substrate-free HfO₂ film 8 cation layers thick, cut parallel to the (112) plane of the tetragonal P42/nmc crystal, Miller indices based on a 3.6 × 3.6 × 5.2 Å unit cell, each surface carrying 3 extra O in peroxide form per 36 Å² cell; r2SCAN+rVV10 (remark: not checked against measurements; it may have no barrier to the lower form; only metastable); magnitude of the surface shear stress along the 5.04 Å cell edge 0.01 N/m